{"formula": "a free-standing (211) film of 5 cation layers cut from antipolar orthorhombic (Pbca) HfO2", "case": "indexed on a 10.0 × 5.2 × 5.0 Å cell, with 3 HF taken up on each face per 89 Å² cell", "xc": "LDA on r2SCAN+rVV10 geometries", "remark": "not checked against measurements; sensitive to the arrangement of H", "size of the vacuum-level shift from one face to the other [eV]": 0.00}